{"formula": "TaPt4Zn3", "sg": "P4/mmm", "xc": "GGA-PBEsol", "C33 [GPa]": 270.0, "C44 [GPa]": 102.0, "polycrystalline Poisson's ratio ν (Hill average)": 0.325}
{"formula": "Ca4FeO5 (calcium iron oxide)", "sg": "I4/m", "case": "(110) surface, 10.4-Å-thick slab", "xc": "TASK", "magnetization M [Bohr magnetons per atom]": 0.40}
{"formula": "Co2AuSi4 (cobalt gold silicide)", "sg": "R-3m", "case": "As substituting for Si (10-fold site), 1/16 substitution", "xc": "AM05", "average DOS within approximately ±0.4 eV of the Fermi level [states/eV per atom]": 0.381}
{"formula": "Sr-Pt-Ga compound SrPtGa3", "sg": "I4mm", "xc": "PET-OMat-S (machine-learned potential)", "polycrystalline shear modulus in the Voigt-Reuss-Hill approximation [GPa]": 25.24, "VRH-averaged elastic modulus E [GPa]": 67.22, "C11 [GPa]": 100.4, "C12 [GPa]": 34.89, "C13 [GPa]": 55.32, "C33 [GPa]": 115.5}
{"formula": "ordered NaTaSe0.5S1.5 (11-20)", "sg": "P3m1", "case": "5.1-Å-thick slab", "xc": "GGA-PBEsol", "work function [eV]": 3.68}
{"formula": "ordered In0.25Ga0.75P0.75Sb0.25", "sg": "Pmm2", "xc": "B1WC", "calculated maximum bandgap in the neighbourhood of the Fermi energy [eV]": 0.667, "calculated E_gap (HOMO-LUMO) [eV]": 0.667}
{"formula": "PdNi2", "sg": "Immm", "case": "(100) surface, 6.5 Å film", "xc": "DFT-LDA", "average DOS within approximately ±0.2 eV of the Fermi level [states/eV per atom]": 1.867, "spin polarisation near the Fermi level [%]": -74.33, "largest local spin magnetic moment μ_spin [μB]": 0.825}
{"formula": "ZrNbAlC", "sg": "P-3m1", "case": "Si substituting for Al, 1 in 8", "xc": "r²SCAN", "lattice parameter a [Å]": 3.214, "unit-cell parameter c [Å]": 14.11, "⟨d⟩ from the doped site to its 12 NNs [Å]": 3.056, "relative change in mean atomic volume [%]": -0.799}
{"formula": "MgZn3S2TeSe", "sg": "Pm", "xc": "PBEsol+D3(BJ)", "direction-averaged hole mass m_h (harmonic mean) [mₑ]": 0.308}
{"formula": "SrBiO3 (strontium bismuth oxide)", "sg": "R-3", "case": "(11-20) surface, 9.1-Å-thick slab", "xc": "HSE", "ionization potential [eV]": 5.73}
{"formula": "CoPt4Cu5", "sg": "P-1", "xc": "EAM (force field)", "polycrystalline shear modulus in the Voigt-Reuss-Hill approximation [GPa]": 48.02, "VRH-averaged elastic modulus E [GPa]": 132.3, "polycrystalline Poisson's ratio ν (Hill average)": 0.378, "v_L (polycrystal) [km/s]": 3.967, "v_t (polycrystal) [km/s]": 1.760, "θ_D from elastic constants [K]": 255.5}
{"formula": "CsFeGaF6 (cesium iron gallium fluoride)", "sg": "P312", "case": "(11-20) surface, 8.1-Å-thick slab", "xc": "HSE", "average nearest-neighbor distance [Å]": 1.975, "height difference between the highest and lowest nuclei in the film [Å]": 7.763, "shortest interatomic distance [Å]": 1.765}